Sc₂NiGa₅ in No. 139
functional: r2SCAN
ΔHf: -0.50 eV atom⁻¹

TaNb₆W in No. 123
functional: r2SCAN
ΔHf: -0.01 eV atom⁻¹

Ag5F in Cm
functional: r2SCAN
ΔHf: -0.33 eV atom⁻¹

Sc₂Rh₃Sn in No. 164
functional: r2SCAN
ΔHf: -0.97 eV atom⁻¹

Pd₆Cu₂Zn in No. 69
functional: r2SCAN
ΔHf: -0.22 eV atom⁻¹

Rh2HfSn in Fm-3m
functional: r2SCAN
ΔHf: -0.80 eV atom⁻¹

BaPt4In in F-43m
functional: r2SCAN
ΔHf: -0.60 eV atom⁻¹

La₄ScPd₁₅ in No. 123
functional: r2SCAN
ΔHf: -0.82 eV atom⁻¹

Mg₂CoPt₉ in No. 123
functional: r2SCAN
ΔHf: -0.46 eV atom⁻¹

ordered Zr₀.₅Ti₀.₅Cu in No. 123
functional: r2SCAN
ΔHf: -0.10 eV atom⁻¹

WFe₂Ir in No. 119
functional: r2SCAN
ΔHf: -0.01 eV atom⁻¹

Rb4OBr2 in I4/mmm
functional: r²SCAN+rVV10
ΔHf: -1.62 eV atom⁻¹

ordered Mg₀.₅Zn₀.₅Ni in No. 139
functional: r2SCAN
ΔHf: -0.18 eV atom⁻¹

Pd₁₂Bi₃Te in No. 123
functional: r2SCAN
ΔHf: -0.20 eV atom⁻¹

Zr₅InSi₃ in No. 193
functional: r2SCAN
ΔHf: -0.64 eV atom⁻¹

Ba₂MnSi₂O₇Cl in No. 100
functional: r²SCAN+U
ΔHf: -3.04 eV atom⁻¹

Na₆SrCl₈ in No. 225
functional: r²SCAN+rVV10
ΔHf: -2.26 eV atom⁻¹

WPd2 in I4/mmm
functional: r2SCAN
ΔHf: -0.02 eV atom⁻¹

Fr₂TlFeO₄ in No. 82
functional: r²SCAN+U
ΔHf: -1.37 eV atom⁻¹

RhAuBi₂ in No. 164
functional: r2SCAN
ΔHf: -0.11 eV atom⁻¹

BaIn₂Ge in No. 63
functional: r2SCAN
ΔHf: -0.47 eV atom⁻¹

LiRhSn₄ in No. 140
functional: r2SCAN
ΔHf: -0.32 eV atom⁻¹

RbKTe in No. 216
functional: r²SCAN+rVV10
ΔHf: -1.19 eV atom⁻¹

WRuRhPt in Pmmm
functional: r2SCAN
ΔHf: -0.19 eV atom⁻¹